formula; functional; remark; energy of reaction with all species adsorbed separately [eV]
Al–F bond cleavage (Al(CH3CH(CH2)CH3)3F* → Al(CH3CH(CH2)CH3)3* + F*) on the Al/Rh termination of RhAl(110); RPBE//rev-vdW-DF2; this method puts whole depositions too far uphill; 0.61